Relaxed structures from a DFT study of a Si dangling bond (backed by one Ge, one O and one Si) near the interface of HfO2/SiO2 on Si0.75Ge0.25(001) strained to Si

They can include metastable forms and reference structures, such as a clean host or a free molecule. Learned potentials proposed many of the starting structures, and made any amorphous part.

A reaction's end (Ge22H5Hf33O130Si100, charge -1), relaxed in HSE06:
290
Lattice="10.8885 0 0 0 10.8885 0 1.0626 -0.3853 38.1647" pbc="T T T"
O 2.842 2.757 0.092
O 8.313 8.132 0.139
Si 4.044 3.853 0.241
Si 9.476 9.266 0.216
Si 1.597 1.74 0.345
Si 1.998 7.065 0.305
Si 4.066 9.389 0.295
Si 7.203 6.984 0.416
Si 7.494 1.798 0.512
Si 9.13 3.561 0.51
Si 0.243 8.138 1.513
Si 8.511 0.045 1.647
Ge 2.827 0.053 1.562
Si 5.671 2.772 1.628
Si 3.066 5.505 1.644
Ge 5.584 8.18 1.644
Ge 8.298 5.388 1.747
Ge 0.063 2.749 1.775
Si 4.292 1.374 2.955
Ge 1.554 4.211 3.003
Si 9.807 6.789 2.97
Si 1.515 9.52 2.985
Ge 7.016 9.613 2.983
Si 6.91 4.09 3.148
Si 4.331 6.8 3.12
Si 9.762 1.288 3.185
Si 5.61 0.041 4.384
Ge 2.928 2.736 4.366
Si 8.344 2.712 4.432
Si 0.196 5.506 4.438
Si 2.909 8.197 4.377
Ge 8.4 8.157 4.356
Si 5.646 5.472 4.525
Si 0.255 10.842 4.481
Si 1.584 1.368 5.812
Si 6.972 1.369 5.757
Si 4.253 4.106 5.792
Si 9.731 4.097 5.784
Si 7.038 6.83 5.832
Si 1.559 6.853 5.756
Si 4.282 9.548 5.775
Si 9.738 9.519 5.782
Ge 8.353 0.006 7.139
Ge 5.61 2.719 7.149
Si 2.963 0.043 7.17
Si 0.206 2.736 7.163
Ge 2.896 5.483 7.162
Si 8.408 5.474 7.176
Ge 11.066 8.146 7.175
Si 5.653 8.196 7.17
Si 9.734 1.374 8.526
Ge 6.996 4.123 8.545
Si 4.307 6.821 8.541
Ge 1.566 9.568 8.545
Si 4.289 1.372 8.59
Si 1.538 4.106 8.554
Si 9.721 6.799 8.607
Si 7.006 9.536 8.564
Si 5.689 0.03 9.932
Si 11.031 0.006 9.908
Si 2.946 2.795 9.903
Si 5.619 5.473 9.938
Si 8.357 8.188 9.946
Ge 8.362 2.706 9.951
Si 11.094 5.449 9.956
Ge 2.955 8.171 9.957
Si 1.542 1.402 11.127
Si 9.702 4.118 11.292
Si 1.556 6.807 11.338
Si 6.975 6.827 11.275
Si 4.371 9.56 11.282
Si 7.001 1.346 11.392
Si 4.301 4.121 11.36
Si 9.697 9.547 11.355
Ge 2.951 0.106 12.493
Ge 11.079 2.684 12.554
Si 2.958 5.517 12.712
Ge 8.345 5.503 12.684
Ge 5.682 8.19 12.74
Si 11.069 8.164 12.688
Si 8.34 -0.013 12.793
Si 5.661 2.737 12.751
Ge 1.48 4.161 13.94
Si 1.636 9.586 13.853
Si 4.274 1.344 14.053
Si 9.772 1.34 14.053
Si 7.001 4.108 14.134
Si 9.808 6.77 14.099
Si 4.232 6.905 14.172
Ge 7.046 9.516 14.333
Si 2.616 2.536 15.184
Si 0.551 0.185 15.269
Si 8.747 3.014 15.313
Si 3.26 8.771 15.323
Si 5.855 5.758 15.42
Si 5.051 10.419 15.358
Si 11.033 5.342 15.527
Si 8.287 7.805 15.581
O 1.576 1.378 15.702
O 9.811 4.136 15.811
O 7.061 6.763 15.862
O 8.176 2.213 16.634
O 3.076 3.273 16.564
O 11.205 10.26 16.687
H 5.281 -0.046 16.772
O 2.503 8.678 16.814
O 5.155 5.391 16.855
O 8.903 8.053 17.103
Si 1.284 9.369 17.648
Si 7.885 2.713 18.134
Si 2.601 3.37 18.095
O 6.486 3.526 18.077
O 10.03 5.914 18.235
O 1.084 3.958 18.261
Si 5.324 4.627 18.251
Si 9.802 7.507 18.337
O 11.227 8.268 18.364
O 2.689 1.901 18.745
O 9.239 3.463 18.652
O 3.837 4.206 18.768
Si 10.519 4.478 18.805
O 1.961 10.261 18.828
O 7.506 1.492 19.103
H 5.066 8.474 19.248
O 5.934 5.552 19.445
H 5.023 7.749 19.47
Si 2.062 0.753 19.661
O 9.026 7.781 19.78
O 0.561 1.264 20.046
O 6.674 10.104 20.139
Si 7.542 0.568 20.406
O 10.729 4.684 20.391
O 9.125 0.255 20.644
O 2.916 0.571 21.02
Si 6.359 5.166 20.958
Si 10.401 1.029 21.219
O 7.801 4.525 21.262
Si 9.176 7.983 21.375
Hf 5.97 8.781 21.396
O 5.253 4.143 21.594
O 6.332 6.636 21.665
O 7.059 1.242 21.786
O 3.24 5.764 21.838
O 10.314 8.943 21.828
Hf 9.702 4.457 21.976
O 10.036 2.403 22.076
O 4.15 8.231 22.127
O 9.296 6.564 22.218
O 7.808 8.531 22.173
O 2.82 3.151 22.332
O 1.548 7.709 22.318
Si 3.866 4.363 22.353
O 11.071 0.28 22.495
Si 2.999 7.181 22.558
O 5.413 10.249 22.712
Hf 3.11 1.03 22.924
O 11.261 4.808 23.317
Hf 0.687 9.237 23.302
Hf 7.552 6.618 23.469
O 2.585 9.961 23.455
Hf 6.558 0.843 23.658
O 4.866 1.925 23.721
O 1.576 1.822 23.899
O 3.826 4.587 24.011
O 6.452 4.992 23.992
Hf 10.426 1.542 24.107
O 8.837 4.859 24.111
O 8.395 1.974 24.167
O 3.323 7.185 24.228
O 5.867 7.581 24.234
Hf 1.826 3.829 24.338
Hf 4.447 9.174 24.262
O 11.446 7.824 24.83
Hf 10.406 6.029 24.886
O 8.703 7.427 24.936
O 10.626 10.607 24.894
O 6.211 10.144 25.036
O 3.702 0.331 25.237
Hf 7.488 3.597 25.174
Hf 5.027 5.901 25.159
O 10.986 3.059 25.423
O 1.354 5.478 25.625
O 6.553 1.667 25.674
Hf 4.518 2.178 25.856
O 2.698 3.006 26.059
O 5.572 3.996 26.103
Hf 2.144 7.309 26.171
O 3.694 8.768 26.174
O 6.683 6.257 26.502
O 3.74 6.014 26.678
O 8.598 9.756 26.676
O 9.764 5.989 26.765
Hf 6.816 -0.249 26.894
Hf 8.286 7.568 26.934
Hf 10.517 10.418 26.946
O 1.446 0.764 27.019
O 1.27 9.113 27.035
O 7.971 3.741 27.073
Hf 3.013 10.461 27.062
O 9.919 1.444 27.205
Hf 0.927 2.703 27.317
O 4.68 0.897 27.509
O 6.486 8.825 27.717
Hf 6.498 4.906 28.062
O 1.932 6.894 28.233
O 9.963 7.924 28.177
O 7.247 1.129 28.333
O 10.373 3.904 28.361
Hf 8.861 2.486 28.537
O 2.225 3.779 28.485
O 4.894 3.678 28.644
Hf 3.368 5.46 28.657
O 8.013 6.161 28.712
Hf 9.944 5.849 28.902
O 5.206 6.393 29.011
O 2.765 9.706 29.033
O 10.61 10.317 29.029
Hf 0.821 8.5 29.134
Hf 5.582 1.868 29.358
O 0.91 1.858 29.523
Hf 5.757 8.332 29.546
O 7.286 3.449 29.57
O 5.393 10.482 29.816
O 3.717 1.499 30.058
O 11.051 6.926 30.27
O 9.255 1.855 30.426
Hf 2.346 2.961 30.363
O 2.881 5.095 30.541
O 7.369 8.215 30.53
Hf 10.882 0.473 30.74
Hf 3.595 10.358 30.683
O 9.533 4.631 30.917
O 0.894 9.345 31.043
O 4.405 8.476 31.056
O 5.844 2.48 31.405
Hf 7.918 3.225 31.557
O 1.937 0.831 31.762
O 1.055 3.671 31.827
Si 10.574 4.478 32.13
Si 7.707 8.398 32.096
O 3.502 3.374 32.223
O 7.066 4.909 32.243
Hf 11.154 7.851 32.301
O 9.872 0.085 32.437
O 2.391 7.2 32.419
O 9.164 7.834 32.351
O 7.461 9.939 32.486
Hf 2.508 5.173 32.62
Si 4.822 2.584 32.674
O 7.808 1.692 32.792
O 11.234 5.797 32.773
O 6.503 7.577 32.909
O 3.205 9.827 32.861
O 4.242 1.105 33.036
Si 8.406 0.235 33.09
O 4.728 5.941 33.102
Hf 4.049 7.94 33.12
Si 2.734 0.46 33.151
O 9.768 3.57 33.239
Si 6.376 5.928 33.25
O 5.422 3.295 34.011
O 11.177 8.701 34.092
O 1.912 0.771 34.466
O 2.439 5.191 34.579
O 8.26 0.053 34.711
O 7.185 5.833 34.661
Si 9.979 3.416 34.9
O 3.416 7.598 34.974
O 11.505 2.867 35.236
O 8.79 2.482 35.424
O 9.622 4.891 35.435
O 9.259 7.445 35.402
O 3.481 2.514 35.488
Si 5.105 2.772 35.541
Si 10.752 8.122 35.529
Si 1.95 1.937 35.602
Si 8.482 6.045 35.628
Si 2.441 6.439 35.603
Si 7.801 1.222 35.725
O 6.191 1.547 35.661
O 11.823 6.966 35.874
O 5.438 3.759 36.793
O 10.809 9.188 36.779
O 1.865 1.24 37.054
O 2.842 5.869 37.071
O 7.862 5.98 37.122
O 8.11 0.767 37.229
H 10.675 3.601 37.348
H 5.78 9.575 37.251
O 4.011 7.914 37.98
